cleavage of hydrogen from surface-bound CH₃CH₂CH₃, with CH₃CH₂CH₂ and H both staying adsorbed, on NiAl(100) terminated by aluminum by harmonic transition-state theory on RPBE//rev-vdW-DF2 → log10 of the reverse rate constant in s⁻¹ at 300 °C, per site at unit coverages -0.2, log10 of the probability of reaction per surface impingement from the gas at 300 °C -13.2
reaction Ir(cyclo[CCH₂CH₂CHCHCH₂CH₂CH])(EtCp)* → Ir(EtCp)* + cyclo[CCH₂CH₂CHCHCH₂CH₂CH]* on Ir(100) by harmonic transition-state theory on RPBE//rev-vdW-DF2 (remark: the saddle has no imaginary mode on a rigid slab; the barrier may be too low, as DFT didn't follow the whole path) → log10 of the reverse rate constant in s⁻¹ at 300 °C, per site at unit coverages -5.6
elementary step O₃* → O₂* + O* on Cl-covered Rh(211) with 5.6 preadsorbed Cl atoms per nm², 1.07 nm² cell by harmonic transition-state theory on optB88-vdW//rev-vdW-DF2 (remark: the same calculation in rev-vdW-DF2 missed its lab check on clean surfaces' barriers; an adsorbed state may be short-lived; no saddle, as the path falls straight to the products; may be too fast, as any rise to the separated fragments isn't counted; a reactant or product has no intact minimum) → log10 of the reverse rate constant in s⁻¹ at 300 °C, per site at unit coverages 1.8
reaction SiH₃CH₃* → CH₃* + SiH₃* on Si-terminated tetragonal MoSi₂(112) precovered with 6.5 Br per nm², 1.24 nm² cell by harmonic transition-state theory on RPBE//rev-vdW-DF2 (remark: the surface itself rearranges; the layer rearranges into a higher form than its reference, and a lower one may exist; the layer has a lower arrangement that the search missed) → log10 of the reverse rate constant in s⁻¹ at 300 °C, per site at unit coverages -11.1
dissociation of adsorbed SiH₃N(CH₃)₂ into adsorbed N(CH₃)₂ and SiH₃ on Ni/Si-terminated NiSi(010) (lattice parameters b < a < c) by harmonic transition-state theory on RPBE//rev-vdW-DF2 (remark: a pose with a barely broken bond is lower) → log10 of the reverse rate constant in s⁻¹ at 300 °C, per site at unit coverages 9.2
reaction Ru(EtCp)2* → Ru(cyclo[C(CH2CH2)CHCHCHCH])(EtCp)* + H* on Al/Ru-terminated RuAl(110) by harmonic transition-state theory on r²SCAN+rVV10//rev-vdW-DF2 (remark: the same calculation in rev-vdW-DF2 missed its lab check on barriers; an adsorbate's ring lies on the surface, and has nearly left its metal; the slab's lower magnetic state isn't used) → log10 of the reverse rate constant in s⁻¹ at 300 °C, per site at unit coverages -7.9
bond-breaking step HCOOH* → CHOH* + oxygen adatom on molybdenum (110) with a preadsorbed N(CH₃)₂ density of 4.5 nm⁻², 1.12 nm² cell by harmonic transition-state theory on RPBE//rev-vdW-DF2 (remark: the layer rearranges into a higher form than its reference, and a lower one may exist) → log10 of the reverse rate constant in s⁻¹ at 300 °C, per site at unit coverages -1.6
dissociation of adsorbed Ru(PF₃)₂ into adsorbed Ru(PF₃) and PF₃ on the Ru/Si-terminated (110) surface of CsCl-structured RuSi bearing 14.4 Si atoms per nm², 0.97 nm² cell by harmonic transition-state theory on RPBE//rev-vdW-DF2 (remark: an adsorbed state may be short-lived; the barrier may be too high, as the path starts above the reactants' lowest state; the surface itself rearranges) → log10 of the reverse rate constant in s⁻¹ at 300 °C, per site at unit coverages 0.8
reaction TiCp2* → Ti(Cp)* + (Cp)* on Si/Ti-terminated C54-TiSi2(131) (axes a < b < c) by harmonic transition-state theory on r²SCAN+rVV10//rev-vdW-DF2 (remark: the same calculation in rev-vdW-DF2 missed its lab check on barriers) → log10 of the reverse rate constant in s⁻¹ at 300 °C, per site at unit coverages 2.6
reaction AlCpI* → AlI* + (Cp)* on Al/Cu-terminated η2-CuAl(001) (axes b < c < a) by harmonic transition-state theory on optB88-vdW//rev-vdW-DF2 (remark: the same calculation in rev-vdW-DF2 missed its lab check on barriers; the saddle has no imaginary mode on a rigid slab) → log10 of the reverse rate constant in s⁻¹ at 300 °C, per site at unit coverages 7.3
WF₆* + Al* → WF₅* + AlF* step on the (110) surface of W by harmonic transition-state theory on r²SCAN+rVV10//rev-vdW-DF2 (remark: the same calculation in rev-vdW-DF2 missed its lab check on barriers; the saddle is only one stage's, and another may be higher; DFT didn't follow the whole path) → log10 of the reverse rate constant in s⁻¹ at 300 °C, per site at unit coverages -15.8
reaction Hf(CH3)2Cp2* → Hf(CH2)(CH3)Cp2* + H* on Hf/N-terminated HfN(100) by harmonic transition-state theory on RPBE//rev-vdW-DF2 (remark: the barrier may be too low, as DFT didn't follow the whole path) → log10 of the reverse rate constant in s⁻¹ at 300 °C, per site at unit coverages -3.0, log10 of the probability of reaction per surface impingement from the gas at 300 °C -18.7
Si₃H₈(ads) → SiH₃SiHSiH₃(ads) + H(ads) on Si-terminated PtSi(011), axes b < a < c, at an Si precoverage of 15.8 nm⁻², 1.58 nm² cell by harmonic transition-state theory on r²SCAN+rVV10//rev-vdW-DF2 (remark: the same calculation in rev-vdW-DF2 missed its lab check on clean surfaces' barriers; the surface itself rearranges; the layer rearranges into a lower form than its reference; an adsorbed state may be short-lived; the search may have missed a lower arrangement of the layer) → log10 of the reverse rate constant in s⁻¹ at 300 °C, per site at unit coverages -4.2
OH* → H* + O* on RhAl(110) (Al/Rh-terminated) with 8.9 O/nm² preadsorbed, 1.01 nm² cell by harmonic transition-state theory on optB88-vdW//rev-vdW-DF2 (remark: the same calculation in rev-vdW-DF2 missed its lab check on clean surfaces' barriers; the surface itself rearranges; the layer rearranges into a higher form than its reference, and a lower one may exist; the barrier may be too high, as the path starts above the reactants' lowest state; may include a further rebuilding of the surface) → log10 of the reverse rate constant in s⁻¹ at 300 °C, per site at unit coverages 4.2
reaction SiH4* → SiH3* + H* on Si-terminated MnP-type RhSi(011) (axes b < a < c) precovered with 4.4 PF3 per nm², 1.58 nm² cell by harmonic transition-state theory on RPBE//rev-vdW-DF2 (remark: no saddle was found on the path) → log10 of the reverse rate constant in s⁻¹ at 300 °C, per site at unit coverages 12.0
SiH₃Cl* → SiH₃* + Cl* on I-precovered, Si-terminated TaSi₂(101̄2) (6.5 I/nm²), 1.53 nm² cell by harmonic transition-state theory on RPBE//rev-vdW-DF2 (remark: the surface itself rearranges; the layer rearranges into a higher form than its reference, and a lower one may exist; an adsorbed state may be short-lived; the barrier may be far too high, as the path may not begin at the reactant's lowest pose; the search may have missed a lower arrangement of the layer) → log10 of the reverse rate constant in s⁻¹ at 300 °C, per site at unit coverages 6.6
SiH₂Cl₂* → SiH₂Cl* + Cl* step on a CoSi(100) slab with Co/Si termination and 3.2 Me-amd per nm² already adsorbed, 1.56 nm² cell, Me-amd: N,N'-dimethylacetamidinate by harmonic transition-state theory on r²SCAN+rVV10//rev-vdW-DF2 (remark: the same calculation in rev-vdW-DF2 missed its lab check on clean surfaces' barriers; the layer rearranges into a lower form than its reference; the layer has a lower arrangement that the search missed; the slab's lower magnetic state isn't used) → log10 of the reverse rate constant in s⁻¹ at 300 °C, per site at unit coverages 1.1
SiHCl₃* → SiHCl₂* + Cl* on Ni-precovered, Si-terminated NiSi₂(111) (15.6 Ni/nm²), 1.15 nm² cell by harmonic transition-state theory on optB88-vdW//rev-vdW-DF2 (remark: the same calculation in rev-vdW-DF2 missed its lab check on clean surfaces' barriers; may be too fast, as any rise to the separated fragments isn't counted; a reactant or product has no intact minimum) → log10 of the reverse rate constant in s⁻¹ at 300 °C, per site at unit coverages 7.9
Ta(CH₃O)₄(NH₃)(ads) → Ta(CH₃O)₄(NH₂)(ads) + H(ads) on ε-TaN(101̄1) (N termination) by harmonic transition-state theory on RPBE//rev-vdW-DF2 (remark: a bond is so stretched that an adsorbate may be little more than its pieces) → log10 of the reverse rate constant in s⁻¹ at 300 °C, per site at unit coverages -1.6
the reaction Ni(CO)3* → Ni(CO)2* + CO* on Al-terminated Ni2Al3(10-11) by harmonic transition-state theory on r²SCAN+rVV10//rev-vdW-DF2 (remark: the same calculation in rev-vdW-DF2 missed its lab check on barriers) → log10 of the reverse rate constant in s⁻¹ at 300 °C, per site at unit coverages 2.8
WSi₂(112) surface reaction SiH₃Cl* → SiH₃* + Cl* (tetragonal structure, Si-terminated slab, 14.5 at./nm² of preadsorbed Si), 1.24 nm² cell by harmonic transition-state theory on r²SCAN+rVV10//rev-vdW-DF2 (remark: the same calculation in rev-vdW-DF2 missed its lab check on clean surfaces' barriers; the surface itself rearranges; the search may have missed a lower arrangement of the layer) → log10 of the reverse rate constant in s⁻¹ at 300 °C, per site at unit coverages -4.9
reaction Cu(dmap)2* → Cu(dmap)* + dmap* on Al/Cu-terminated θ-CuAl2(101), dmap: 1-dimethylamino-2-propoxide by harmonic transition-state theory on optB88-vdW//rev-vdW-DF2 (remark: the same calculation in rev-vdW-DF2 missed its lab check on barriers; it probably has a faster way to split) → log10 of the reverse rate constant in s⁻¹ at 300 °C, per site at unit coverages -0.3, log10 of the probability of reaction per surface impingement from the gas at 300 °C 0.0
SiH₃SiH* dissociation to SiH₃* and SiH* on the Si termination of ZrSi₂(021) (c < a < b setting) by harmonic transition-state theory on optB88-vdW//rev-vdW-DF2 (remark: the same calculation in rev-vdW-DF2 missed its lab check on barriers; the barrier may be far too high, as the path may not begin at the reactant's lowest pose; the path may not begin at the reactant's pose) → log10 of the reverse rate constant in s⁻¹ at 300 °C, per site at unit coverages 1.9
reaction Ru(EtCp)2* + O* → Ru(cyclo[C(CHCH3)CHCHCHCH])(EtCp)* + OH* on Ru(10-11) by harmonic transition-state theory on RPBE//rev-vdW-DF2 (remark: an adsorbate's ring lies on the surface, and has nearly left its metal; a lower path, on which other bonds change too, may exist; the barrier may be too low, as DFT didn't follow the whole path) → log10 of the reverse rate constant in s⁻¹ at 300 °C, per site at unit coverages -9.6
Al(CH₃)₂_ads + NiCl₂_ads → Al(CH₃)₂Cl_ads + NiCl_ads over Ni(111) by harmonic transition-state theory on RPBE//rev-vdW-DF2 (remark: a bond is so stretched that an adsorbate may be little more than its pieces; a pose with a barely broken bond is lower; only an estimate, as no saddle converged) → log10 of the reverse rate constant in s⁻¹ at 300 °C, per site at unit coverages 10.8
Langmuir–Hinshelwood reaction of H₂O* with O* giving 2 OH* on Si/Ti-terminated Ti₅Si₃(0001) by harmonic transition-state theory on r²SCAN+rVV10//rev-vdW-DF2 (remark: the same calculation in rev-vdW-DF2 missed its lab check on barriers; run without spin, with rev-vdW-DF2's change with spin added; the program warned about an electronic state; the barrier may be too low, as DFT didn't follow the whole path) → log10 of the reverse rate constant in s⁻¹ at 300 °C, per site at unit coverages 2.4
the reaction SiH4* + Cl* → SiH3* + HCl* on Si-terminated IrSi(011) (axes b < a < c) precovered with 8.9 Cl per nm², 1.57 nm² cell by harmonic transition-state theory on RPBE//rev-vdW-DF2 (remark: DFT didn't follow the whole path; may be too fast, as any rise to the separated fragments isn't counted) → log10 of the reverse rate constant in s⁻¹ at 300 °C, per site at unit coverages -7.1
the reaction SiHCl3* → SiCl3* + H* on Sc/Si-terminated ScSi(010) (axes c < a < b) by harmonic transition-state theory on r²SCAN+rVV10//rev-vdW-DF2 (remark: the same calculation in rev-vdW-DF2 missed its lab check on barriers; the path may rise further; it probably has a faster way to split; only an estimate, as no saddle converged; a reactant or product has no intact minimum; further bonds break past the saddle) → log10 of the reverse rate constant in s⁻¹ at 300 °C, per site at unit coverages 13.1
Si₃H₈* dissociation to SiH₃SiH₂* + SiH₃* on Mo₅Si₃(110)-Si by harmonic transition-state theory on r²SCAN+rVV10//rev-vdW-DF2 (remark: the same calculation in rev-vdW-DF2 missed its lab check on barriers; it probably has a faster way to split; only an estimate, as no saddle converged; a reactant or product has no intact minimum) → log10 of the reverse rate constant in s⁻¹ at 300 °C, per site at unit coverages -3.7
reaction CH₄* → CH₃* + H* on Si-terminated NbSi₂(101̄2) precovered with 7.8 CH₃ per nm², 1.53 nm² cell by harmonic transition-state theory on optB88-vdW//rev-vdW-DF2 (remark: the same calculation in rev-vdW-DF2 missed its lab check on clean surfaces' barriers; the surface itself rearranges; the layer rearranges into a higher form than its reference, and a lower one may exist; may include a further rebuilding of the surface) → log10 of the reverse rate constant in s⁻¹ at 300 °C, per site at unit coverages 5.8